Simulation summary

We ran r2SCAN on orthorhombic CdSnSe2 in Cmc2_1 and found that its calculated density is 5.34 g/cm³, its energy relative to competing phases is 60 meV/atom and its atomisation energy per atom is 2.90 eV per atom.
We ran r2SCAN on Cu3AsSe4 in I-42m and found that its minimum site-exchange energy of two unlike atoms is 1.18 eV.
When cubic ScFeRh2 in Fm-3m is calculated with r2SCAN, the largest local moment is 3.53 μB, the volume magnetization μ0M is 0.90 T, the unsigned degree of spin polarisation at EF is 57 % and the energetic preference for ferromagnetism over the lowest-lying alternative ordering is 123.5 meV per magnetic atom.
When tetragonal CaTh4(AsO4)6 in I-4m2 is calculated with a fit to the RPA's screening (on r2SCAN's bands), the screening wave vector is 1.35 Å⁻¹.
When monoclinic BiW2O6 in C2/c is calculated with r2SCAN, the net spin moment is 0.00 μ_B/atom.
When RbSr2NF2 in P-3m1 is calculated with r2SCAN+rVV10, the net spin moment is 0.00 μ_B/atom.
When monoclinic GeSb2O7 in C2/c is calculated with r2SCAN, the net spin moment is 0.00 μ_B/atom.
We ran r2SCAN on Mn2As2O7 in C2/c and found that its Gibbs free energy of OH adsorption is 0.83 eV, its OER overpotential is 0.77 V, its reaction Gibbs energy ΔG of the OH-to-O step is 2.00 eV and its abs(ΔG_O* − ΔG_OH* − 1.6 eV) is 0.40 eV.
We ran r2SCAN on monoclinic SrSiP2 in C2/c and found that its net spin moment is 0.00 μ_B/atom.
When the tetragonal MgHgS2 (001) surface in P-4m2 is calculated with band alignment in G0W0 (on r2SCAN's bands), the quasiparticle ionisation energy (IE) from G_0W_0 is 7.21 eV and the depth of the G0W0 conduction band minimum below the vacuum level at the most stable surface is 5.53 eV.
We ran PBEsol on the (110) surface of Sr3NTe in Pm-3m and found that its specific surface energy is 0.35 J/m2.
When MgBeF4 in Cmcm is calculated with PBEsol, the cell volume per atom is 10.7 Å3/atom.
When hexagonal AgZnAsO4 in P6_3 is calculated with r2SCAN, the calculated density is 5.27 g/cm³, the energy relative to competing phases is 18 meV/atom and the atomisation energy per atom is 3.87 eV per atom.
When monoclinic Lu12Zr10O34(BO4)(PO4) in Cm is calculated with r2SCAN, the formation energy is -3.57 eV per atom.
When tetragonal CsYIr4Si4 in P4/mmm is calculated with r2SCAN, the B0 is 78 GPa.
When tetragonal Sr4PtTi3O12 in P4/mnc is calculated with HSE06, the calculated band-gap energy is 3.30 eV.
When tetragonal Ti4NbN5 in I4/m is calculated with r2SCAN, the elastic shear modulus is 192 GPa and the E is 475 GPa.
When rhombohedral Cs2Ag3Cu3Ge8Si6S24 in R3 is calculated with r2SCAN+rVV10, the cell volume per atom is 22.4 Å3/atom.
We ran PBEsol on the tetragonal Ac3Co2Ni4B6C3 (118) surface in I4/mmm (non-spin-polarized) and found that its specific surface energy is 1.47 J/m2.
When monoclinic LiCd2InS4 in P2/m is calculated with HSE06+D3, the formation energy is -0.84 eV per atom.
We ran r2SCAN on the monoclinic Zn4(NH2)(OH)2F5 (10-1) surface in Pm and found that its specific surface energy is 0.39 J/m2.
When tetragonal Nb2WB2 in P4/mbm is calculated with PBEsol, the formation energy is -0.68 eV per atom.
We ran HSE06 on tetragonal Ta2Ir2GeSi in P-4m2 and found that its calculated direct band gap is 1.85 eV and its calculated band-gap energy (incl. SOC) is 1.43 eV.
When ScWOs in Imma is calculated with r2SCAN, the formation energy is -0.27 eV per atom.